Simulation summary

Y-211 (Y211) by r2SCAN and HSE06 -> frequency ω of the strongest infrared-active mode 304 cm-1, highest infrared intensity among the vibrational modes 1134 km/mol, total integrated IR intensity 6850 km/mol, max. polar LO freq. 614 cm-1
wurtz-stannite CdLi₂S₄Si by r²SCAN -> frequency ω of the strongest infrared-active mode 495 cm-1, highest infrared intensity among the vibrational modes 670 km/mol, total integrated IR intensity 3114 km/mol, max. polar LO freq. 565 cm-1
InLaTe₂ (Amm2, orthorhombic) by r2SCAN+rVV10 and r2SCAN -> frequency ω of the strongest infrared-active mode 92 cm-1, highest infrared intensity among the vibrational modes 356 km/mol, total integrated IR intensity 1208 km/mol, max. polar LO freq. 168 cm-1
zinc nitride fluoride (Zn₂NF) (Pna2₁, orthorhombic) by r²SCAN -> frequency ω of the strongest infrared-active mode 772 cm-1, highest infrared intensity among the vibrational modes 241 km/mol, total integrated IR intensity 1252 km/mol, max. polar LO freq. 809 cm-1
CdSSeZn (R3m, rhombohedral) by r²SCAN -> frequency ω of the strongest infrared-active mode 218 cm-1, highest infrared intensity among the vibrational modes 359 km/mol, total integrated IR intensity 945 km/mol, max. polar LO freq. 303 cm-1
vanadium pentoxide (V₂O₅) (C2/m, monoclinic) by r2SCAN+rVV10 and r2SCAN -> frequency ω of the strongest infrared-active mode 503 cm-1, highest infrared intensity among the vibrational modes 4044 km/mol, total integrated IR intensity 12562 km/mol, max. polar LO freq. 1103 cm-1
massicot (lead(II) oxide) by r2SCAN+rVV10 and r2SCAN -> frequency ω of the strongest infrared-active mode 74 cm-1, highest infrared intensity among the vibrational modes 805 km/mol, total integrated IR intensity 1801 km/mol, max. polar LO freq. 534 cm-1
strontium dithionate (SrS₂O₆) (R3, rhombohedral) by r2SCAN+rVV10 and r2SCAN -> frequency ω of the strongest infrared-active mode 1229 cm-1, highest infrared intensity among the vibrational modes 2439 km/mol, total integrated IR intensity 3780 km/mol, max. polar LO freq. 1300 cm-1